Calculated properties

Cu4P3S4 (space group P-1) | GGA-PBEsol | hole effective mass m<sub>h</sub>* harmonically averaged over directions: 1.323 m₀
PtSSe<sub>3</sub>Sn (space group Pm, #6) | LAK | hole effective mass m<sub>h</sub>* harmonically averaged over directions: 0.508 m₀
Br<sub>3</sub>CaIn (space group Pnma, #62) | r2SCAN+rVV10 | hole effective mass m<sub>h</sub>* harmonically averaged over directions: 1.143 m₀
Al<sub>2</sub>CdO<sub>4</sub> (space group Imma, #74) | r²SCAN | hole effective mass m<sub>h</sub>* harmonically averaged over directions: 1.140 m₀ | isotropic shear modulus μ (Hill approximation): 91.33 GPa | isotropic Young's modulus in the Voigt–Reuss–Hill (VRH) scheme: 237.5 GPa | ν<sub>VRH</sub>: 0.300 | speed of sound (longitudinal, polycrystalline): 7.858 km s⁻¹